First-principles data

CoNi3Si8 (P4/mmm) by rev-vdW-DF2 → calculated band gap 0.0 eV
AgBiPCl (Pmn2_1), +1.5% strain along [100], no Poisson relaxation by rev-vdW-DF2 → calculated band gap 0.7 eV
Al2InGaO6 (P-6m2) by HSE06@PBE → calculated band gap 3.4 eV
WMoTe4, nanosheet by GGA-PBE → calculated band gap 1.1 eV